{"compound": "non-crystalline SiO2 with 4.1 surface OH per nm²", "system": "reaction O-H* + SiMe3(NC4H8) → O-SiMe3* + pyrrolidine (first ligand exchange), 1.45 nm² supercell", "method": "r²SCAN+rVV10", "remark": "one patch of a glass that a learned potential made", "Si-O bond length of the newly formed bond in the product [Å]": 1.68}